Calculated properties

* Y2InGaN4 (Amm2): r²SCAN lowest optical phonon frequency at Γ (imaginary shown as negative) 68.29 cm-1